Q: What does DFT-r2SCAN give for monoclinic ScBiAg₂Se₄ in P2/m?
A: The effective hole mass along a direction tilted 16° from the c axis is 0.10 m_0, the effective hole mass along a direction tilted 16° from the normal to the b–c plane is 0.51 m_0 and the hole effective mass along [010] is 0.60 m_0.

Q: What does r²SCAN+rVV10 give for orthorhombic Sn₂K₂CsCl₇ in Imm2?
A: The hole eff. mass (a direction) is 0.29 m_0 and the m_h* (∥ c) is 0.98 m_0.

Q: What does r²SCAN+U give for rhombohedral SnZrNi₂O₆ in R3?
A: The in-plane (ab) hole effective mass is 5.9 m_0 and the m_h* (∥ c) is 3.4 m_0.

Task: estimate the r²SCAN+rVV10 result for monoclinic C₈H₅NiS₅ in P2₁.
Answer: hole effective mass at 11 degrees from the direction perpendicular to the ab plane 3.3 m_0, hole effective mass along [010] 14 m_0 and hole effective mass m_h* at 11° from [100] 31 m_0

Q: What does r²SCAN+rVV10 give for monoclinic vanadium oxytrifluoride in Cm?
A: The hole effective mass at 24 degrees from the direction perpendicular to the ab plane is 3.2 m_0, the hole effective mass along [010] is 7.1 m_0 and the effective mass of holes at an angle of 5° to [101̄] is 28 m_0.

Q: What does DFT-r2SCAN give for AgCrS2 in P63/mmc?
A: The in-plane (ab) hole effective mass is 2.0 m_0 and the m_h* (∥ c) is 1.4 m_0.

Q: What does r²SCAN+U give for monoclinic Mn₆O₇F₅ in C2?
A: The hole effective mass m_h* at 3° from [100] is 2.8 m_0, the hole effective mass at 3 degrees from the direction perpendicular to the ab plane is 9.0 m_0 and the hole effective mass along [010] is 17 m_0.

Q: What does r²SCAN+U+rVV10 give for trigonal RuNiRbBr₆ in P312?
A: The in-plane (ab) hole effective mass is 8.3 m_0 and the m_h* (∥ c) is 22 m_0.

Task: estimate the r²SCAN+rVV10 result for tetragonal In₄MnZnSe₈ in P4̄.
Answer: in-plane (ab) hole effective mass 1.5 m_0 and m_h* (∥ c) 1.6 m_0

Task: estimate the DFT-r2SCAN result for orthorhombic Ag₅SiO₄ in Pnnm.
Answer: m_h* (∥ c) 1.5 m_0, hole effective mass along [010] 1.9 m_0 and hole eff. mass (a direction) 2.6 m_0

Q: What does r²SCAN+rVV10 give for AgHg2PaBr6 in P-3m1?
A: The in-plane (ab) hole effective mass is 1.5 m_0 and the m_h* (∥ c) is 1.9 m_0.

Q: What does r²SCAN+rVV10 give for orthorhombic NpCuNaTe₃ in Cmcm?
A: The hole eff. mass (a direction) is 0.71 m_0, the m_h* (∥ c) is 2.9 m_0 and the hole effective mass along [010] is 8.9 m_0.